The (100) surface of KCaAs [P4/nmm] (7.6 Å film) was studied in HSE03, where its valence band maximum below the vacuum level equals 3.7 eV. Within DFT-r2SCAN, Ru substituting for Ni in Hf3Co7Ni2 [C2/m] (1 in 6) (remark: doubtful: two programs disagree under PBEsol) is found to have a total magnetization of the cell of 27.31 μ_B and a largest local spin magnetic moment μ$_{spin}$ of 1.597 μ_B.